Formula; System; Theory; Vibrational frequency of H in the fixed host (lowest of three modes) [cm⁻¹]; Vibrational frequency of H in the fixed host (middle of three modes) [cm⁻¹]; Vibrational frequency of H in the fixed host (highest of three modes) [cm⁻¹]
subsurface interstitial H under the stepped Mo(321) surface; the most weakly bound atom of an adsorbed layer of 10.8 H atoms/nm² (6 per cell), with the others left on the surface, most stable site up to 2.15 Å deep; rev-vdW-DF2; 761; 1464; 1758